First-principles data

Crystal	Space group	Case	Method	Remark	Formation energy [eV]
BS3Te4Y8	R-3m	V_Y^0 center (6-fold site), 32-atom cell, chemical potentials of the pure elements	PET-OMAD-S (machine-learned potential)	-	2.86
Pd3S2Sn2	I2_13	Sn_S^0 center, 28-atom cell, chemical potentials of the pure elements	HSE	doubtful: it includes the strain energy of another functional's geometry	0.71
AuBi2Cu5Sn4	P3m1	V_Sn^0 center (site 3 of 4), 36-atom cell, chemical potentials of the pure elements	GGA-PBEsol	-	1.71
Pt5SbSn	P4/mmm	V_Pt^0 center (12-fold site), 28-atom cell, chemical potentials of the pure elements	GGA-PBEsol	-	0.11
V3WAl2C2	P3m1	neutral V-on-Al antisite (next to 6 Al, 3 V and 3 W), 32-atom cell, from the pure elements	r²SCAN	-	0.71
AcCl4K	P4/mmm	V_Cl^0 center, 24-atom cell, chemical potentials of the pure elements	HSE	doubtful: it includes the strain energy of another functional's geometry	4.49
O4SiTi	P-42_1m	O_i^0 center, 48-atom cell, chemical potentials of the pure elements	r²SCAN	-	2.34
In6GaAlN8	P3m1	neutral He interstitial, 32-atom cell, from the pure elements	GGA-PBEsol	-	1.12
Mo14NbTi	Cmmm	Nb_Mo^0 center (site 3 of 6), 32-atom cell, chemical potentials of the pure elements	r2SCAN+SOC	doubtful: it includes the strain energy of another functional's geometry	0.03
Ge4Si3Sn	Pm	V_Si^0 center (site 1 of 6), 32-atom cell, chemical potentials of the pure elements	HSE	doubtful: it includes the strain energy of another functional's geometry	2.66
AgAu3In3Pd2	P-62m	V_Au^0 center, 27-atom cell, chemical potentials of the pure elements	r²SCAN	-	0.27
Ca4SeTe3	Pm-3m	Te_Se^0 center, 32-atom cell, chemical potentials of the pure elements	GGA-PBEsol	-	0.45
Mg6CdZnO8	C2/m	neutral O vacancy (site 2 of 4), 32-atom cell, from the pure elements	DFT-LDA	doubtful: it includes the strain energy of another functional's geometry	4.78
AlGaS2Se	Cm	Ga_Al^0 center, 30-atom cell, chemical potentials of the pure elements	GGA-PBEsol	-	0.83
NaBaHgSb	F-43m	neutral Hg vacancy, 32-atom cell, from the pure elements	HSE	doubtful: it includes the strain energy of another functional's geometry	0.22
PTeU	I4/mmm	Te_P^0 center, 30-atom cell, chemical potentials of the pure elements	DFT-LDA	doubtful: it includes the strain energy of another functional's geometry	1.20
Au6HfMg5	P-1	V_Mg^0 center (site 3 of 3), 24-atom cell, chemical potentials of the pure elements	DFT-LDA	doubtful: it includes the strain energy of another functional's geometry	2.64
TaNb2C3	C2/m	neutral Nb vacancy (site 3 of 3), 36-atom cell, from the pure elements	r2SCAN+SOC	-	4.09
Pd4Sb4Zr3	I-42m	V_Zr^0 center (site 2 of 2), 33-atom cell, chemical potentials of the pure elements	r2SCAN+SOC	doubtful: it includes the strain energy of another functional's geometry	3.88
HfS6SnTi	P3m1	V_Hf^0 center, 36-atom cell, chemical potentials of the pure elements	rVV10	doubtful	8.44
As2Zn	I4_122	V_As^0 center, 24-atom simulation cell, As-rich chemical potentials	r²SCAN	-	1.86
Cu4Pd8Y	C2/m	V_Cu^0 center, 26-atom cell, chemical potentials of the pure elements	PET-MAD-S 1.6 (machine-learned potential)	-	1.29
AlGaInN3	P3m1	V_Al^0 center, 24-atom cell, chemical potentials of the pure elements	MACE-MPA-0 (machine-learned potential)	-	8.46
HfSSe3Sn	-	S_Sn^0 center in a sheet, 24-atom cell, chemical potentials of the pure elements	r²SCAN	-	2.46